DFT results

Q: What does DFT-PBEsol give for Mn substituting for Ni (next to 9 Ni and 3 Si) in Ni5Si (P-62m) (1 in 30)?
A: The N(E) within ~0.4 eV of EF is 1.227 states/eV per atom, the DOS spin polarization near EF is -5.64 % and the maximum site-projected spin moment is 2.827 μ_B.

Q: What does vdW-DF give for Nb3GeC (Cmcm)?
A: The N(E) within ~0.4 eV of EF is 0.447 states/eV per atom.

Q: What does hybrid DFT (HSE06) give for a Ge dopant on a Si site (GeSi) in Ti4Si2CN (#164) (substitution level 1/8)?
A: The N(E) within ~0.4 eV of EF is 0.325 states/eV per atom.

Q: What does rev-vdW-DF2 give for a Ga dopant on an Al site (GaAl) (site 2 of 2) in La9Al3N2 (#164) (substitution level 1/6)?
A: The N(E) within ~0.4 eV of EF is 0.831 states/eV per atom.

Q: What does DFT (r2SCAN) give for a Pb dopant on a Sb site (Pb_Sb) in Zr6VSb2 (#157) (substitution level 1/6)?
A: The N(E) within ~0.4 eV of EF is 0.822 states/eV per atom.

Task: estimate the SOGGA result for an O dopant on a N site (ON) (site 1 of 3) in Zr7C2N5 (#2) (substitution level 1/10).
Answer: N(E) within ~0.4 eV of EF 0.300 states/eV per atom

Task: estimate the hybrid DFT (HSE06) result for a neutral native Ga interstitial (Ga_i) in BaGa (#194) (24-atom host supercell) (remark: doubtful).
Answer: N(E) within ~0.4 eV of EF 0.646 states/eV per atom

Q: What does hybrid DFT (HSE06) give for a neutral vacancy on the Pt sublattice (VPt) (5-fold site) in Sr3Pt4Ga7 (#2) (28-atom host supercell)?
A: The N(E) within ~0.4 eV of EF is 0.355 states/eV per atom.

Q: What does SOGGA give for Y2Rh3Si (#194)?
A: The N(E) within ~0.4 eV of EF is 0.518 states/eV per atom.

Q: What does LDA (VWN) give for FeRh2Pt (#123)?
A: The N(E) within ~0.4 eV of EF is 1.087 states/eV per atom, the DOS spin polarization near EF is 4.24 % and the maximum site-projected spin moment is 3.067 μ_B.

Q: What does DFT (r2SCAN) give for Hf2Se3 (#9)?
A: The N(E) within ~0.4 eV of EF is 0.425 states/eV per atom.

Task: estimate the DFT-PBEsol result for MgZr6N (P-1).
Answer: N(E) within ~0.4 eV of EF 0.985 states/eV per atom

Q: What does DFT-PBEsol give for a Nb dopant on a Zr site (NbZr) in Zr2In9 (#164) (substitution level 1/6)?
A: The N(E) within ~0.4 eV of EF is 0.445 states/eV per atom.

Task: estimate the SG4 result for a Fe dopant on a Sn site (FeSn) in Ti2Sn (#194) (substitution level 1/12).
Answer: N(E) within ~0.4 eV of EF 1.054 states/eV per atom

Task: estimate the BEEF-vdW result for a W dopant on a Ti site (WTi) in Ti2Ga (#139) (substitution level 1/18).
Answer: N(E) within ~0.4 eV of EF 0.923 states/eV per atom

Q: What does DFT (r2SCAN) give for MgScGa6 (#123)?
A: The N(E) within ~0.4 eV of EF is 0.373 states/eV per atom.

Q: What does DFT (r2SCAN) give for Sn6Si5C (Cm)?
A: The N(E) within ~0.4 eV of EF is 0.120 states/eV per atom.

Q: What does hybrid DFT (HSE06) give for a Cu dopant on an Au site (CuAu) in In2Au2Sn (#164) (substitution level 1/12)?
A: The N(E) within ~0.4 eV of EF is 0.376 states/eV per atom.

Task: estimate the r2SCAN+SOC result for Au2Ag3 (#139).
Answer: N(E) within ~0.4 eV of EF 0.240 states/eV per atom

Task: estimate the SG4 result for a neutral native Cu interstitial (Cu_i) in dicopper telluride (Cu2Te) (#12) (24-atom host supercell).
Answer: N(E) within ~0.4 eV of EF 0.247 states/eV per atom

Task: estimate the vdW-DF2 result for a neutral Au-on-As antisite (AuAs) in SrAuAs (#187) (24-atom host supercell).
Answer: N(E) within ~0.4 eV of EF 0.281 states/eV per atom

Task: estimate the hybrid DFT (HSE06) result for BaAu3Si (P21/m).
Answer: N(E) within ~0.4 eV of EF 0.322 states/eV per atom

Q: What does DFT (LDA) give for a neutral Cu-on-Ca antisite (CuCa) (15-fold site) in Ca3Cu8Ga3 (#2) (28-atom host supercell)?
A: The N(E) within ~0.4 eV of EF is 0.391 states/eV per atom.

Task: estimate the hybrid DFT (HSE06) result for a Ni dopant on a Rh site (NiRh) in YRhAl4Ge2 (#166) (substitution level 1/4).
Answer: N(E) within ~0.4 eV of EF 0.204 states/eV per atom